First-principles data

At the r2SCAN+rVV10 level, HfGeSe (P4/nmm, no. 129) shows a calculated band gap of 0.00 eV. At the a fit to the RPA's screening (on r2SCAN's bands) level, Mg$_3$CdS$_4$ (magnesium cadmium sulfide) (Cmmm, no. 65) shows a screening parameter μ of 1.30 Å⁻¹. At the r2SCAN+rVV10 level, HgCd3Te4 (I-42m) shows an elastic shear modulus of 14 GPa and a Young's modulus of elasticity of 37 GPa. At the RPA, on RPBE's structures level, a (001) slab of Pt$_6$B (platinum boride) (C2/c, no. 15) shows an E$_{ads}$(H) from the RPA of -0.46 eV, an E$_{ads}$^RPA(CO) of -1.35 eV and a RPA adsorption energy of H relative to that of CO of 0.89 eV. According to r2SCAN+rVV10, RbBa$_2$Ta$_3$O$_{10}$ (rubidium barium tantalum oxide) (P4/mmm, no. 123) has an elastic shear modulus of 34 GPa and a Young's modulus of elasticity of 91 GPa. At the r2SCAN level, La$_3$Ag$_3$As$_4$ (lanthanum silver arsenide) (I-43d, no. 220) shows an E$_{form}$ of -0.91 eV/atom. At the RPBE level, a shandite-type Pd$_3$Tl$_2$S$_2$(0001) slab shows a surface energy of 0.06 J m⁻². At the r2SCAN level, Ni$_2$HfSi (nickel hafnium silicide) (P6$_3$/mmc, no. 194) shows an equilibrium crystal shape (ECS) elongation of 1, a flatness of the equilibrium crystal shape of 1.07, an area fraction of the dominant facet family in the Wulff shape of 30.3 %, a mean specific surface energy of the Wulff polyhedron of 2.39 J m⁻², an E$_f$ of a 5 nm nanoparticle of -0.512 eV/atom and a Wulff crystal sphericity of 0.96. According to RPBE, Sc4NiTe (Pnma) has a RPBE-calculated hydrogen adsorption energy ΔE_H* of -1.00 eV, a RPBE-calculated sulfur adsorption energy ΔE_S* of -3.65 eV and a difference in energy of adsorption (H minus S) at the GGA-RPBE level of 2.65 eV. According to the study of a defect (r2SCAN, against HSE06's band edges), the sodium interstitial in hexagonal zinc metatitanate has a defect formation energy E$_f$ (E$_F$ at midgap, most favorable chemical potentials) of 1.41 eV and a ΔE$_f$ of the interstitial (E$_F$ at mid-gap, μ of the pure element) of -0.07 eV. At the DD-RSH-CAM with spin-orbit coupling level, magnesium thioindate (P4$_1$22, no. 91) shows a calculated band gap of 2.51 eV. According to r2SCAN, Si$_3$As$_4$ (I-42m, no. 121) has an ion-clamped dielectric constant (r²SCAN) of 12.97. According to r2SCAN+rVV10, β-NaFeO2-type magnesium silicon nitride has a V/N of 10.6 A^3/atom. According to r2SCAN+rVV10, CdBeS$_2$ (cadmium beryllium sulfide) (Pna2$_1$, no. 33) has a D$_{calc}$ of 4.08 g cm⁻³, an energy above the lowest-energy combination of other phases of 25 meV/atom and a cohesive energy of 3.83 eV/atom. At the r2SCANh level, Cu$_2$Mg$_{28}$GaAlO$_{32}$ (Cmmm, no. 65) shows a calculated band-gap energy (incl. SOC) of 2.05 eV, a D$_{calc}$ of 3.97 g cm⁻³ and an energy above the lowest-energy combination of other phases of 52 meV/atom. According to r2SCAN, a (221) slab of Zr$_2$NbGe$_2$ (zirconium niobium germanide) (P4/mbm, no. 127) has a surface energy of 2.00 J m⁻².